DFT results

- Hf2Mo2C3 (#2), V_C^{×} defect (next to 4 Hf and 2 Mo), 35-atom cell: r2SCAN meta-GGA density of states within about 0.4 eV of the Fermi level 0.391 states/eV per atom
- C40 TaSi2: r2SCAN-L density of states within about 0.4 eV of the Fermi level 0.287 states/eV per atom
- HfTi2NbN4 (#99), As_N defect (next to 1 Hf, 4 Nb and 1 Ti), 1 in 16: optB88-vdW density of states within about 0.4 eV of the Fermi level 0.360 states/eV per atom
- Co2Zr3Si4 (#12), Hf_Zr defect (8-fold site), 16.7% Hf: HSE06 hybrid DFT density of states within about 0.4 eV of the Fermi level 0.393 states/eV per atom
- InSn3Se4 (P4/mmm), neutral Sn-on-Se antisite (next to 1 In and 5 Sn), 32-atom cell: optPBE-vdW density of states within about 0.4 eV of the Fermi level 0.290 states/eV per atom
- Hf2GaN (P63/mmc), neutral Ga interstitial, 32-atom cell: HSE06 hybrid DFT density of states within about 0.4 eV of the Fermi level 0.259 states/eV per atom
- Ru2Rh3CoAl6 (#139), V_Rh^{×} defect (8-fold site), 24-atom cell: HSE06 hybrid DFT density of states within about 0.4 eV of the Fermi level 0.180 states/eV per atom
- Pt3Au2 (#164), V_Au^{×} defect, 35-atom cell: HSE06 hybrid DFT density of states within about 0.4 eV of the Fermi level 0.670 states/eV per atom